1. Li$_2$TiOS$_2$ [No. 14]: r²SCAN calculated minimum vertical gap between the valence and conduction bands 2.66 eV